According to PBE, hexagonal KSnP [P63mc] has a crystal density of 3.45 g/cm^3 and a cohesive energy E_c of 2.88 eV/atom.

Experimentally, HgTe (F-43m) has a density of 8.079 g/cm³ (single crystal, 290 K) and a cohesive energy of 1.65 eV per atom. According to r²SCAN+rVV10, orthorhombic HgTe [Pnma] has a crystal density of 8.41 g/cm^3 and a cohesive energy E_c of 1.71 eV/atom.

According to r²SCAN+rVV10, triclinic Be2ReO5F [P-1] has a crystal density of 4.55 g/cm^3, a decomposition energy ΔE_d (compound minus competing phases) of 45 meV per atom and a cohesive energy E_c of 5.81 eV/atom.

According to r2SCAN, cubic Li2ZnPb [Fm-3m] has a crystal density of 6.70 g/cm^3, a decomposition energy ΔE_d (compound minus competing phases) of 75 meV per atom, a cohesive energy E_c of 2.08 eV/atom and a DOS at the Fermi level of 0.29 per eV per atom.